Simulation summary

The (001) surface of CoNiSi4 in C2/m (12.9 Å film) was studied in PBEsol, where its average nearest-neighbor distance ⟨dNN⟩ equals 2.287 angstrom, its vertical distance between the film's topmost and bottommost nuclei equals 11.89 angstrom and its minimum interatomic distance equals 2.248 angstrom.
Within PBEsol, a TiWCP(11-20) slab in No. 160 (9.4 Å film) is found to have an average nearest-neighbor distance ⟨dNN⟩ of 2.168 angstrom, a vertical distance between the film's topmost and bottommost nuclei of 8.435 angstrom and a minimum interatomic distance of 2.010 angstrom.
Within PBEsol, a (110) film of aluminum arsenide (about 14 Å thick, with Sb for the outermost As) is found to have an average nearest-neighbor distance ⟨dNN⟩ of 2.466 angstrom, a thickness between the outermost atoms of 13.08 angstrom and a separation between a replacement atom and the closest atom in the rest of the thin film of 2.588 angstrom.
a CaCd3(111) slab in No. 221 (10.5 Å film) was studied in PBEsol, where its average nearest-neighbor distance ⟨dNN⟩ equals 3.111 angstrom, its vertical distance between the film's topmost and bottommost nuclei equals 8.159 angstrom and its minimum interatomic distance equals 3.045 angstrom.
a silver gallium oxide(110) slab in No. 122 (3.6 Å film) was studied in PBEsol, where its average nearest-neighbor distance ⟨dNN⟩ equals 1.928 angstrom, its vertical distance between the film's topmost and bottommost nuclei equals 1.942 angstrom and its minimum interatomic distance equals 1.886 angstrom.
a PtNiSi2(010) slab in No. 26 (5.9 Å film) was studied in PBE, where its average nearest-neighbor distance ⟨dNN⟩ equals 2.323 angstrom, its vertical distance between the film's topmost and bottommost nuclei equals 4.595 angstrom and its minimum interatomic distance equals 2.299 angstrom.
a SrMgCuSb2(11-20) slab in No. 156 (4.4 Å film) was studied in PBEsol, where its average nearest-neighbor distance ⟨dNN⟩ equals 2.705 angstrom, its vertical distance between the film's topmost and bottommost nuclei equals 2.952 angstrom and its minimum interatomic distance equals 2.558 angstrom.
The (001) surface of TiCoSi in Pnma (10.3 Å film) was studied in PBE, where its average nearest-neighbor distance ⟨dNN⟩ equals 2.369 angstrom, its vertical distance between the film's topmost and bottommost nuclei equals 9.035 angstrom and its minimum interatomic distance equals 2.248 angstrom.
Within PBE, a sheet of V2SnPtS4Se4 is found to have an average nearest-neighbor distance ⟨dNN⟩ of 2.467 angstrom, a thickness between the outermost atoms of 3.121 angstrom, a unit-cell parameter a of 6.965 angstrom, a cell parameter along the b axis of 12.65 angstrom, an average distance d_avg from Sn to the 6 nearest atoms of 2.655 angstrom and an average distance d_avg from Pt to the 6 nearest atoms of 2.499 angstrom.
a C54 titanium disilicide(100) slab in No. 70 (3.6 Å film) was studied in PBEsol, where its average nearest-neighbor distance ⟨dNN⟩ equals 2.447 angstrom, its vertical distance between the film's topmost and bottommost nuclei equals 2.217 angstrom and its minimum interatomic distance equals 2.433 angstrom.
Within PBE, a rutile titanium dioxide(100) slab (4.6 Å film) is found to have an average nearest-neighbor distance ⟨dNN⟩ of 1.826 angstrom, a vertical distance between the film's topmost and bottommost nuclei of 4.148 angstrom and a minimum interatomic distance of 1.816 angstrom.
Within PBE, a GeSc2SeTe3(010) slab in No. 44 (8.8 Å film) is found to have an average nearest-neighbor distance ⟨dNN⟩ of 2.723 angstrom, a vertical distance between the film's topmost and bottommost nuclei of 6.388 angstrom and a minimum interatomic distance of 2.594 angstrom.
Within PBEsol, an ordered SrS0.25Se0.75(10-10) slab in No. 166 (3.8 Å film) is found to have an average nearest-neighbor distance ⟨dNN⟩ of 2.819 angstrom, a vertical distance between the film's topmost and bottommost nuclei of 8.317 angstrom and a minimum interatomic distance of 2.757 angstrom.
Within PBEsol, the (010) surface of GeSi2C2Sn in Cm (3.4 Å film) is found to have an average nearest-neighbor distance ⟨dNN⟩ of 1.927 angstrom, a vertical distance between the film's topmost and bottommost nuclei of 3.685 angstrom and a minimum interatomic distance of 1.769 angstrom.
The (10-10) surface of In5GaN6 in P31m (15.6 Å film) was studied in r²SCAN, where its average nearest-neighbor distance ⟨dNN⟩ equals 2.055 angstrom, its vertical distance between the film's topmost and bottommost nuclei equals 14.20 angstrom and its minimum interatomic distance equals 1.929 angstrom.
Within PBE, an ordered AlP0.2As0.6Sb0.2(010) slab in No. 44 (4.1 Å film) is found to have an average nearest-neighbor distance ⟨dNN⟩ of 2.413 angstrom, a vertical distance between the film's topmost and bottommost nuclei of 3.748 angstrom and a minimum interatomic distance of 2.300 angstrom.
Within PBE+D3(BJ), a sheet of ordered MoS0.5Se1.5 in No. 10 (2 layers) is found to have an average nearest-neighbor distance ⟨dNN⟩ of 2.463 angstrom, a thickness between the outermost atoms of 9.806 angstrom and a mean interlayer spacing ⟨d⟩ of 6.366 angstrom.
A sheet of Sc5Cl8 in C2/m (1 layer) was studied in PBE+D3(BJ), where its average nearest-neighbor distance ⟨dNN⟩ equals 2.544 angstrom, its thickness between the outermost atoms equals 5.509 angstrom, its unit-cell parameter a equals 3.498 angstrom and its cell parameter along the b axis equals 12.82 angstrom.
Within rVV10, a sheet of Ge2Al2Se5 in No. 164 (2 layers) is found to have an average nearest-neighbor distance ⟨dNN⟩ of 2.688 angstrom, a thickness between the outermost atoms of 28.82 angstrom and a mean interlayer spacing ⟨d⟩ of 15.99 angstrom.
The (110) surface of TaNbC2 in P4/mmm (6.7 Å film) was studied in PBEsol, where its average nearest-neighbor distance ⟨dNN⟩ equals 2.153 angstrom, its vertical distance between the film's topmost and bottommost nuclei equals 4.644 angstrom and its minimum interatomic distance equals 2.075 angstrom.
Within PBE, a Fe2Co3(001) slab in No. 139 (21.3 Å film) is found to have an average nearest-neighbor distance ⟨dNN⟩ of 2.419 angstrom, a vertical distance between the film's topmost and bottommost nuclei of 19.67 angstrom and a minimum interatomic distance of 2.370 angstrom.
Within PBE, the (10-10) surface of Ti2NbCN2 in P-3m1 (10.6 Å film) is found to have an average nearest-neighbor distance ⟨dNN⟩ of 2.055 angstrom, a vertical distance between the film's topmost and bottommost nuclei of 9.591 angstrom and a minimum interatomic distance of 1.927 angstrom.
A sheet of lead(II) oxide was studied in PBE, where its average nearest-neighbor distance ⟨dNN⟩ equals 2.356 angstrom, its thickness between the outermost atoms equals 2.387 angstrom and its average distance d_avg from O to the 4 nearest atoms equals 2.356 angstrom.
Within PBEsol, a tetragonal tungsten trioxide(100) slab in No. 130 (7.9 Å film) is found to have an average nearest-neighbor distance ⟨dNN⟩ of 1.770 angstrom, a vertical distance between the film's topmost and bottommost nuclei of 7.921 angstrom and a minimum interatomic distance of 1.699 angstrom.
Within PBEsol, a sheet of ordered As2Te1.5Se1.5 is found to have an average nearest-neighbor distance ⟨dNN⟩ of 2.480 angstrom, a thickness between the outermost atoms of 3.098 angstrom, a unit-cell parameter a of 4.203 angstrom, a cell parameter along the b axis of 12.46 angstrom, an average distance d_avg from Se to the 2 nearest atoms of 2.445 angstrom and an average distance d_avg from Te to the 2 nearest atoms of 2.652 angstrom.
an aluminum tantalate(100) slab in No. 12 (17.4 Å film) was studied in PBEsol, where its average nearest-neighbor distance ⟨dNN⟩ equals 1.868 angstrom, its vertical distance between the film's topmost and bottommost nuclei equals 16.05 angstrom and its minimum interatomic distance equals 1.801 angstrom.
A sheet of Ge4H (with Br for the outermost H) was studied in PBEsol, where its average nearest-neighbor distance ⟨dNN⟩ equals 2.398 angstrom, its thickness between the outermost atoms equals 15.20 angstrom and its separation between a replacement atom and the closest atom in the rest of the thin film equals 2.313 angstrom.
a rubidium fluoride(001) slab in No. 225 (13.7 Å film) was studied in LDA, where its average nearest-neighbor distance ⟨dNN⟩ equals 2.709 angstrom, its vertical distance between the film's topmost and bottommost nuclei equals 10.95 angstrom and its minimum interatomic distance equals 2.692 angstrom.
Within PBE, a TiCrN2(110) slab in No. 123 (8.4 Å film) is found to have an average nearest-neighbor distance ⟨dNN⟩ of 2.041 angstrom, a vertical distance between the film's topmost and bottommost nuclei of 6.379 angstrom and a minimum interatomic distance of 1.953 angstrom.
an ordered In0.5Al0.5P0.5Sb0.5(11-20) slab in No. 160 (6.5 Å film) was studied in r²SCAN, where its average nearest-neighbor distance ⟨dNN⟩ equals 2.466 angstrom, its vertical distance between the film's topmost and bottommost nuclei equals 4.919 angstrom and its minimum interatomic distance equals 2.303 angstrom.
a K4ZnCSe(11-20) slab in No. 160 (8.3 Å film) was studied in PBE, where its average nearest-neighbor distance ⟨dNN⟩ equals 2.610 angstrom, its vertical distance between the film's topmost and bottommost nuclei equals 7.784 angstrom and its minimum interatomic distance equals 1.847 angstrom.
Within PBE, an AgInSn(010) slab in No. 8 (10.6 Å film) is found to have an average nearest-neighbor distance ⟨dNN⟩ of 3.000 angstrom, a vertical distance between the film's topmost and bottommost nuclei of 9.354 angstrom and a minimum interatomic distance of 2.844 angstrom.